| Compound | Symmetry | Case | Method | Remark | Result |
|---|---|---|---|---|---|
| calcium ruthenium iron phosphide (CaRuFeP2) | #119 | As substitutional on P (AsP), 1 out of 10 | r2SCAN+rVV10 | - | electronic DOS in a window of about ±0.4 eV centered on the Fermi energy 0.395 states/eV per atom |
| silver tin indium telluride (AgSn2InTe4) | #10 | neutral native Ag interstitial (Ag_i), supercell size: 32 atoms | HISS | - | electronic DOS in a window of about ±0.4 eV centered on the Fermi energy 0.286 states/eV per atom |
| TaIr2Cu intermetallic | #123 | - | AM05 | - | electronic DOS in a window of about ±0.4 eV centered on the Fermi energy 0.290 states/eV per atom |
| strontium iridium germanide (SrIrGe3) | #107 | neutral vacant Ir site (VIr), supercell size: 25 atoms | BEEF-vdW | - | electronic DOS in a window of about ±0.4 eV centered on the Fermi energy 0.379 states/eV per atom |
| Co3Ag2 intermetallic | #156 | - | HISS | doubtful: the cell isn't fully relaxed | electronic DOS in a window of about ±0.4 eV centered on the Fermi energy 0.231 states/eV per atom; spin polarisation in the vicinity of the Fermi level -3.14 %; highest spin moment of any atom 2.340 Bohr magnetons |
| ScZnIn intermetallic | #157 | - | DFT (LDA) | - | electronic DOS in a window of about ±0.4 eV centered on the Fermi energy 0.652 states/eV per atom |
| 211 MAX phase Ta2AlC | - | Mo substitutional on Ta (MoTa), 1 out of 16 | HISS | - | electronic DOS in a window of about ±0.4 eV centered on the Fermi energy 0.259 states/eV per atom |
| Pt3Ag4 intermetallic | #146 | neutral interstitial N atom (N_i), supercell size: 28 atoms | DFT-HSE06 | - | electronic DOS in a window of about ±0.4 eV centered on the Fermi energy 0.323 states/eV per atom |
| titanium nickel boride (Ti2NiB2) | #127 | Cu substitutional on Ni (CuNi), 1 out of 8 | r2SCAN+rVV10 | - | electronic DOS in a window of about ±0.4 eV centered on the Fermi energy 0.573 states/eV per atom |
| Y8As3PS3 | #166 | neutral P-on-S antisite defect (PS), supercell size: 30 atoms | DFT-HSE06 | - | electronic DOS in a window of about ±0.4 eV centered on the Fermi energy 0.309 states/eV per atom |
| tin bismuth phosphide (Sn4Bi2P) | #166 | neutral vacant Sn site (VSn) (3-fold site), supercell size: 28 atoms | r2SCAN+SOC | - | electronic DOS in a window of about ±0.4 eV centered on the Fermi energy 0.435 states/eV per atom |
| PdNb2S6 | C2/m | W substituting for Nb, 1 in 6 | DFT (LDA) | - | electronic DOS in a window of about ±0.4 eV centered on the Fermi energy 0.193 states/eV per atom |
| TaCo2Cu | P4/mmm | neutral Cu-on-Co antisite, 32-atom cell | HISS | - | electronic DOS in a window of about ±0.4 eV centered on the Fermi energy 0.275 states/eV per atom |
| Sc8Ag3AuHg2Al2 | #8 | - | HSE12 | - | electronic DOS in a window of about ±0.4 eV centered on the Fermi energy 0.459 states/eV per atom |
| Ti5Cu3 intermetallic | #123 | Mg substitutional on Ti (MgTi) (site 2 of 3), 1 out of 20 | DFT (LDA) | - | electronic DOS in a window of about ±0.4 eV centered on the Fermi energy 1.036 states/eV per atom |
| TiWAl6 intermetallic | #12 | Zr substitutional on Ti (ZrTi), 1 out of 6 | DFT-r2SCAN | - | electronic DOS in a window of about ±0.4 eV centered on the Fermi energy 0.250 states/eV per atom |
| 3R-NbS2 | - | - | rev-vdW-DF2 | - | electronic DOS in a window of about ±0.4 eV centered on the Fermi energy 0.723 states/eV per atom |
| Hf2TaS5Te | #156 | - | HSE06+D3(BJ) | - | electronic DOS in a window of about ±0.4 eV centered on the Fermi energy 0.259 states/eV per atom |
| Mn5Al8 intermetallic | #160 | Co substitutional on Al (CoAl) (next to 8 Al and 4 Mn), 1 out of 16 | DFT-PBEsol | doubtful | electronic DOS in a window of about ±0.4 eV centered on the Fermi energy 0.725 states/eV per atom; spin polarisation in the vicinity of the Fermi level -12.08 %; total spin moment per cell 3.488 Bohr magnetons; highest spin moment of any atom 1.368 Bohr magnetons |
| La2Co2Si | R-3m | neutral La interstitial, 35-atom cell | DFT (LDA) | - | electronic DOS in a window of about ±0.4 eV centered on the Fermi energy 1.056 states/eV per atom |
| Y4SbAsSe2 | #10 | Sn substitutional on Sb (SnSb), 1 out of 4 | MS0 | - | electronic DOS in a window of about ±0.4 eV centered on the Fermi energy 0.325 states/eV per atom |
| thorium cobalt phosphide (ThCo2P2) | #129 | As substitutional on P (AsP) (4-fold site), 1 out of 12 | DFT-r2SCAN | - | electronic DOS in a window of about ±0.4 eV centered on the Fermi energy 0.355 states/eV per atom; spin polarisation in the vicinity of the Fermi level 5.29 %; total spin moment per cell 4.095 Bohr magnetons; highest spin moment of any atom 0.944 Bohr magnetons |
| (11-20) HfPo surface | #194 | 9.3 Å thick film | WC | - | electronic DOS in a window of about ±0.4 eV centered on the Fermi energy 0.621 states/eV per atom |
| YFe2Ge2 | I4/mmm | - | DFT-PBEsol | - | electronic DOS in a window of about ±0.4 eV centered on the Fermi energy 0.943 states/eV per atom; spin polarisation in the vicinity of the Fermi level -40.62 %; highest spin moment of any atom 0.640 Bohr magnetons |